- Ga2ZnGeN4 in Pmn2_1, No. 31, element: N: r2SCAN mean screening shift of the N 1s core level 0.88 eV